Crystal, Symmetry, Case, Functional, Remark, Result
the aqueous oxidation of the Si-Si bond of SiH2(NH2)-SiH3 (a cluster model of silicon-rich nitride) by peracetic acid, -, "3 further explicit waters, etchant at 1 mol/L, multistep oxidation", PBE0-D3(BJ)/SMD//B3LYP-D4, "this method missed its lab check; the change with temperature is unreliable; probably overstates the barrier, as another protonated group would leave first", decadic logarithm of the Eyring–Polanyi rate per bond in s⁻¹ at 80 °C with etchant at 1 mol dm⁻³ 8.2
gas-phase protolysis Cu(acac)2 + H2O2 → Cu(acac)(OOH) + Hacac, -, "Hacac: acetylacetone (enol), acac: acetylacetonate", ωB97M-V//ωB97X-D3(BJ), this method missed its lab check on transition metals' reaction enthalpies, heat of reaction ΔH at 298 K 77.2 kJ/mol; reaction Gibbs energy ΔrG at 100 °C and 1 bar 64.0 kJ/mol; reaction Gibbs energy ΔrG at 200 °C and 1 bar 60.2 kJ/mol; reaction Gibbs energy ΔrG at 300 °C and 1 bar 56.3 kJ/mol; reaction Gibbs energy ΔrG at 400 °C and 1 bar 52.4 kJ/mol
scission of surface-bound CH₃NH₂ into surface-bound CH₃ and NH₂ on the Si/Ti termination of Ti₅Si₃(0001), -, -, harmonic transition-state theory on r2SCAN+rVV10//rev-vdW-DF2, "the same calculation in rev-vdW-DF2 missed its lab check on barriers; run without spin, with rev-vdW-DF2's change with spin added; the program warned about an electronic state", "log10(kf/s⁻¹) at 200 °C -0.1; log10(kf/s⁻¹) at 300 °C 2.1; log10(kf/s⁻¹) at 400 °C 3.7; log₁₀(k_−1/s⁻¹), reverse step, per site with θ = 1 for each reacting adsorbate, T = 300 °C -16.8; log10 γ at 300 °C, γ = reaction probability per gas-surface collision -1.7"
wurtzite ZnO, P63mc, "Ag on Zn's site next to N on O's site, charge 0, spin 1, about C1 symmetry, nucleus: Ag with 1 N at 2.02 Å and 3 O at 2.15 to 2.25 Å, part of the defect, 2.02 Å from the atom with the most spin", PBEsol on HSE06 geometries, the ground state is unsure, net unpaired spin inside the atomic Voronoi polyhedron 0.431 electrons